DFT results

| Crystal | Case | Method | Remark | log10 of the reverse reaction rate per site in s⁻¹ at unit coverages and 300 °C |
|---|---|---|---|---|
| surface step HCOOH* + F* → HCOO* + HF* on an Rh(111) slab carrying 9.9 preadsorbed F atoms per nm² | 1.01 nm² cell | harmonic transition-state theory on r2SCAN+rVV10//rev-vdW-DF2 | the same calculation in rev-vdW-DF2 missed its lab check on clean surfaces' barriers; an adsorbed state may be short-lived; only an estimate, as no saddle converged; the slab's lower magnetic state isn't used | 2.1 |
| the reaction MoCp2Cl2* + Si(CH3)3* → MoCp2Cl* + SiCl(CH3)3* on Mo(110) | - | harmonic transition-state theory on optB88-vdW//rev-vdW-DF2 | the same calculation in rev-vdW-DF2 missed its lab check on barriers; an adsorbate's ring lies on the surface, and has nearly left its metal; the barrier may be far too high, as the path may not begin at the reactant's lowest pose | -26.6 |
| reaction Ru(C2H5)Cp(CO)2* → Ru(C2H5)Cp(CO)* + CO* on Ru(10-15) | - | harmonic transition-state theory on RPBE//rev-vdW-DF2 | an adsorbate's ring lies on the surface, and has nearly left its metal | -3.2 |